First-principles data

At the PBEsol level, Ga3InPdSr (Cmcm, no. 63) (remark: doubtful: the cell and its end members may not have kept one structure) shows an energy of mixing ΔE_mix (reference states: SrPdIn4 and SrPdGa4, both in space group Cmcm) of 12.23 meV per atom.